amorphous TiO2 with 4.1 OH/nm², reaction C4H9S* → C4H8 + S* + H* at a full inhibitor layer of butanethiol (bound by BuSH + OH* → C4H9S* + H2O; 2.7 per nm²), 1.46 nm² cell by transition-state theory on r2SCAN+rVV10 (remark: this method missed its lab check on layers' densities and losses; one patch of a glass that a learned potential made; with estimated vibrations) -> log10 of the forward pre-exponential factor (in s⁻¹) at 250 °C 12.7, base-10 logarithm of the forward rate constant in s⁻¹ at 250 °C -6.8
NH2/NH-terminated amorphous Si3N4 (4.3 NH2/nm², 4.3 NH/nm²), reaction C7H5O2* + H* → C6H6 + CO2* at a full inhibitor layer of benzoic acid (bound by PhCOOH + NH2* → C7H5O2* + NH3; 4.3 per nm²), 1.16 nm² cell by transition-state theory on r2SCAN+rVV10 (remark: this method missed its lab check on layers' densities and losses; its edge-sharing tetrahedra may be unusually reactive; one patch of a glass that a learned potential made; the slab has a lower form; with estimated vibrations) -> log10 of the forward pre-exponential factor (in s⁻¹) at 250 °C 13.8, base-10 logarithm of the forward rate constant in s⁻¹ at 250 °C -22.9
bare ruthenium(0001), reaction C3H7O* → C3H6 + O* + H* at a full inhibitor layer of isopropanol (bound by iPrOH → C3H7O* + ½ H2; 3.8 per nm²), 1.57 nm² cell by transition-state theory on r2SCAN+rVV10 (remark: this method missed its lab check on layers' densities and losses; the saddle may be that of another motion; with estimated vibrations) -> log10 of the forward pre-exponential factor (in s⁻¹) at 250 °C 13.3, base-10 logarithm of the forward rate constant in s⁻¹ at 250 °C 3.0
bare W(110), reaction C4H10N* → C4H8 + NH2* at a full inhibitor layer of butylamine (bound by BuNH2 → C4H10N* + ½ H2; 6.1 per nm²), 1.48 nm² cell by transition-state theory on r2SCAN+rVV10 (remark: this method missed its lab check on layers' densities and losses; with estimated vibrations) -> log10 of the forward pre-exponential factor (in s⁻¹) at 250 °C 13.1, base-10 logarithm of the forward rate constant in s⁻¹ at 250 °C -2.2
clean TiSi2(001) with the C54 structure, reaction C4H10O3P* → C4H9* + HO3P* at a full inhibitor layer of butylphosphonic acid (bound by BuPO3H2 → PC4H10O3* + H*; 3.8 per nm²), 1.57 nm² cell by transition-state theory on r2SCAN+rVV10 (remark: this method missed its lab check on layers' densities and losses; the slab has a lower form; with estimated vibrations) -> log10 of the forward pre-exponential factor (in s⁻¹) at 250 °C 13.3, base-10 logarithm of the forward rate constant in s⁻¹ at 250 °C -16.6